Calculated properties

Task: estimate the LC-ωPBE-D3(BJ)/SMD//B3LYP-D4 result for Si–Ge oxidation by ClO⁻(aq) in SiGe modeled as the SiH(GeH3)(OH)-GeH3 cluster (microsolvated by 3 additional H2O, etchant at 1 M, multistep oxidative route, not the lowest identified) (remark: this method missed its lab check; only the oxidant's O transfer was searched, and its Cl transfer may be much faster; ωB97M-V's barriers for Ge and SiGe are far above those from measured etch rates).
Answer: maximum Gibbs energy rise from the reactants or any minimum to a later transition state at 25 °C 66.2 kJ mol⁻¹

Q: What does PBE0-D3(BJ)/SMD//B3LYP-D4 give for Ge–Ge bond rupture on H₂O attack in aqueous medium (germanium represented by the cluster Ge(GeH3)(OH)2–GeH3) (1 further explicit water, in pure water, an alternative to the lowest path found, direct path with no adduct) (remark: this method missed its lab check; ωB97M-V's barriers for Ge and SiGe are far above those from measured etch rates)?
A: The maximum Gibbs energy rise from the reactants or any minimum to a later transition state at 25 °C is 157.1 kJ mol⁻¹.